Calculated properties

compound, system, functional, remark, result
AlP (space group F-43m) doped with 3.8×10²⁰ cm⁻³ Si occupying 1.56% of the P sublattice, "periodic array of neutral dopants, at the undoped r2SCAN lattice, site symmetry -43m, no spin-orbit coupling", LAK on r²SCAN geometries, "not checked against measurements; another form is close in energy, and other methods may prefer it; its carriers are neither clearly free nor bound; the valence band edge is ill-defined", "calculated mean energy of the in-gap dopant band (majority spin, VBM = 0) 0.09 eV; calculated in-gap impurity band minimum above the VBM (majority spin) -0.03 eV; calculated top of the majority-spin in-gap impurity band relative to the VBM 0.18 eV; occupation of the spin-up (majority) impurity band in the bandgap 100 %; dopant (Si) contribution to the spin-majority defect band in the gap 17 %; combined contribution of the sites adjacent to the Si dopant to the spin-majority defect band in the gap 12 %"
monoclinic β-Ga2O3 (C2/m) with 8.33% of the Ga atoms replaced by Re (3.2×10²¹ cm⁻³), "periodic array of neutral dopants, site beside 6 O, at the undoped r2SCAN lattice, no spin-orbit coupling", DFT-r2SCAN, "not checked against measurements; dopant states pin the Fermi level, so the carrier count is an estimate", "calculated mean energy of the in-gap dopant band (majority spin, VBM = 0) 2.68 eV; calculated in-gap impurity band minimum above the VBM (majority spin) 2.40 eV; calculated top of the majority-spin in-gap impurity band relative to the VBM 3.00 eV; occupation of the spin-up (majority) impurity band in the bandgap 100 %; dopant (Re) contribution to the spin-majority defect band in the gap 78 %; combined contribution of the sites adjacent to the Re dopant to the spin-majority defect band in the gap 14 %"
Si (Fd-3m) with Mn on 3.12% of the Si sites (1.5×10²¹ cm⁻³), "periodic array of neutral dopants, at the undoped r2SCAN lattice, no spin-orbit coupling", LAK on r²SCAN geometries, not checked against measurements; its carriers are neither clearly free nor bound; the valence band edge is ill-defined, "calculated mean energy of the in-gap dopant band (majority spin, VBM = 0) 0.47 eV; calculated in-gap impurity band minimum above the VBM (majority spin) 0.07 eV; calculated top of the majority-spin in-gap impurity band relative to the VBM 0.99 eV; occupation of the spin-up (majority) impurity band in the bandgap 33 %; dopant (Mn) contribution to the spin-majority defect band in the gap 32 %; combined contribution of the sites adjacent to the Mn dopant to the spin-majority defect band in the gap 30 %"
AlP (F-43m) with Si on 3.12% of the P sites (7.6×10²⁰ cm⁻³), "periodic array of neutral dopants, at the undoped r2SCAN lattice, site symmetry -43m, no spin-orbit coupling", DFT-r2SCAN, "not checked against measurements; another form is close in energy, and other methods may prefer it; its carriers are neither clearly free nor bound; the valence band edge is ill-defined", "calculated mean energy of the in-gap dopant band (majority spin, VBM = 0) 0.10 eV; calculated in-gap impurity band minimum above the VBM (majority spin) -0.01 eV; calculated top of the majority-spin in-gap impurity band relative to the VBM 0.21 eV; occupation of the spin-up (majority) impurity band in the bandgap 97 %; dopant (Si) contribution to the spin-majority defect band in the gap 17 %; combined contribution of the sites adjacent to the Si dopant to the spin-majority defect band in the gap 12 %"